bond-breaking step HCOOH* → COOH* + H* on fluorine-precovered molybdenum (110), 7.1 F nm⁻², cell cross-section 1.12 nm^2
functional: RPBE//rev-vdW-DF2
remark: the barrier may be too high, as the path starts above the reactants' lowest state; the layer rearranges into a higher form than its reference, and a lower one may exist
reverse activation barrier from the separately adsorbed products: 0.84 eV
energy of the transition state less that on the clean surface, both relative to the gas: 0.79 eV

bond-breaking step Si2H6* → SiH3SiH2* + H* on chlorine-precovered rhodium (111), 6.0 Cl nm⁻², cell cross-section 1.01 nm^2
functional: r2SCAN+rVV10//rev-vdW-DF2
remark: the same calculation in rev-vdW-DF2 missed its lab check on clean surfaces' barriers; a bond is so stretched that an adsorbate may be little more than its pieces; an adsorbed state may be short-lived; the saddle has no imaginary mode on a rigid slab; the saddle is mainly another motion than the bond's breaking; the slab's lower magnetic state isn't used
reverse activation barrier from the separately adsorbed products: 3.55 eV

the reaction NH2* → NH* + H* on Si-terminated tetragonal MoSi2(112) precovered with 9.7 N per nm², 1.24 nm² cell
functional: rev-vdW-DF2
remark: this method missed its lab check on clean surfaces' barriers; the surface itself rearranges; the layer rearranges into a lower form than its reference; the layer has a lower arrangement that the search missed; the barrier may be too high, as the path starts above the reactants' lowest state; may include a further rebuilding of the surface; the barrier may be too low, as DFT didn't follow the whole path
reverse activation barrier from the separately adsorbed products: 2.40 eV

the reaction CH4* → CH3* + H* on Ru(0001) precovered with 6.9 CH3 per nm², 1.02 nm² cell
functional: RPBE//rev-vdW-DF2
reverse activation barrier from the separately adsorbed products: 0.49 eV
energy of the transition state relative to the gas-phase reactant: 1.36 eV
energy of the transition state less that on the clean surface, both relative to the gas: 0.29 eV